DFT results

crystal	space group	case	theory	remark	formation energy E<sub>f</sub> [eV]
PtCrMo<sub>2</sub>N	P4/mmm	neutral point defect V<sub>Pt</sub>, 30-atom cell, chemical potentials of the pure elements	DFT-r2SCAN	doubtful	2.57
Hf<sub>2</sub>Ti<sub>3</sub>C<sub>2</sub>N<sub>3</sub>	Imm2	neutral point defect V<sub>N</sub> (site 2 of 3), 50-atom cell, chemical potentials of the pure elements	DFT-PBEsol	-	2.70
TaNb2Fe8Al	P3m1	neutral Nb vacancy (next to 1 Al, 12 Fe and 3 Ta), 36-atom cell, from the pure elements	DFT-PBEsol	-	3.61
Cu<sub>4</sub>CsS<sub>3</sub>	P4/mmm	neutral point defect V<sub>Cs</sub>, 32-atom cell, chemical potentials of the pure elements	DFT-r2SCAN	-	2.55
Mo3VS5Se3	P3m1	neutral Se interstitial, 36-atom cell, from the pure elements	r2SCAN+D3(BJ)	-	1.88
Ge<sub>7</sub>Si<sub>5</sub>	Pm	neutral point defect Ge<sub>Si</sub> (site 1 of 5), 24-atom simulation cell, Ge-rich chemical potentials	DFT-PBEsol	-	0.02
ZnRh<sub>3</sub>La<sub>2</sub>	R-3m	neutral point defect La<sub>Rh</sub>, 24-atom cell, chemical potentials of the pure elements	BEEF-vdW	doubtful: it includes the strain energy of another functional's geometry	3.55
YbNi4Au	F-43m	neutral Ni vacancy, 24-atom cell, from the pure elements	DFT-r2SCAN	doubtful: it includes the strain energy of another functional's geometry	1.04
WV<sub>4</sub>Zr	F-43m	neutral point defect v<sub>Zr</sub>, 24-atom cell, chemical potentials of the pure elements	mBEEF	doubtful: it includes the strain energy of another functional's geometry	5.73
Zr2Sb	I4/mmm	neutral Zr vacancy (5-fold site), 30-atom cell, Zr-rich	DFT-PBEsol	-	2.14
IrWNbO<sub>9</sub>	P3	neutral point defect W<sub>i</sub>, 36-atom cell, chemical potentials of the pure elements	DFT-PBEsol	-	-6.47
SrLaCuTe3	P-1	neutral Sr vacancy, 36-atom cell, from the pure elements	DFT-HSE06	doubtful: it includes the strain energy of another functional's geometry	5.37
RuRhAlSi	F-43m	neutral Ru-on-Al antisite, 32-atom cell, from the pure elements	AM05	doubtful: it includes the strain energy of another functional's geometry	3.44
ThFe4P12	Im-3	neutral Th-on-Fe antisite, 34-atom cell, from the pure elements	TM	doubtful: it includes the strain energy of another functional's geometry	6.52
ordered Sc<sub>0.5</sub>In<sub>0.5</sub>N	P4mm	neutral point defect V<sub>In</sub> (site 1 of 3), 48-atom cell, chemical potentials of the pure elements	vdW-DF2	doubtful: it includes the strain energy of another functional's geometry	2.52
Al<sub>2</sub>InBP<sub>4</sub>	R3m	neutral point defect P<sub>Al</sub> (site 1 of 2), 32-atom cell, chemical potentials of the pure elements	BLYP	doubtful: it includes the strain energy of another functional's geometry	3.35